Compound	System	Theory	Remark	Nuclear quadrupole coupling constant C_Q of ¹⁷O [MHz]	Asymmetry parameter η of the electric field gradient tensor
low-density amorphous InGaZnO$_{4}$ (5.53 g/cm³)	O atom (bonded to 2 Ga and 1 Zn at 1.82 to 1.91 Å), defect-free, quenched sample 2	r²SCAN	such values missed their lab check; a learned potential made the glass	4.93	0.44